DFT results

With vdW-DF-cx, we obtain for CaInTe<sub>2</sub> [P-3m1] a volume of 30.8 Å³ per atom.

With r2SCAN+rVV10, we obtain for the (101) surface of Ag2InAlTe4 [I-4] a surface energy of 0.41 J/m².

With r2SCAN+U, we obtain for CaCu<sub>2</sub>O<sub>2</sub> [P4<sub>1</sub>2<sub>1</sub>2] a density of 4.82 g/cm³ and an energy above competing phases of 33 meV/atom.

With r2SCAN meta-GGA, we obtain for BiNi<sub>2</sub>Y<sub>5</sub> [I4/mcm] a density of 6.39 g/cm³, an energy above competing phases of 24 meV/atom, a cohesive energy of 4.50 eV/atom and a states at Fermi level of 0.85 per eV per atom.

With r2SCAN+rVV10, we obtain for the (010) surface of Ag2CuTaS4 [Pmn21] an ionization potential of 5.76 eV.

Calculations on MgTe<sub>9</sub> [C2] with r2SCAN meta-GGA yield an energy of formation of -0.17 eV per atom.

With r2SCAN meta-GGA, we obtain for Be<sub>2</sub>Gd<sub>2</sub>MgO<sub>10</sub>Si<sub>2</sub> [P2<sub>1</sub>/c] a shear modulus of 96 GPa and a Young's modulus of 240 GPa.

With r2SCAN meta-GGA, we obtain for the (110) surface of CuNb<sub>2</sub>Ti [P4/nmm] a work function of 4.52 eV.

Calculations on copper niobate [I222] with r2SCAN meta-GGA yield a largest atomic moment of 0.66 μB, a magnetisation of 0.00 T and a lead of parallel spins over the best other order of -6 meV per magnetic atom.

Calculations on LiSnZn [F-43m] with r2SCAN meta-GGA yield a contrast of the reflectance between polarisations at 633 nm of 0 points and a redness a* less yellowness b* of -27.

With r2SCAN meta-GGA, we obtain for the (10-10) surface of kotulskite (palladium monotelluride) a work function of 4.93 eV.

Calculations on Bi<sub>2</sub>SbTe [R-3m] with r2SCAN+rVV10 yield a volume of 32.3 Å³ per atom.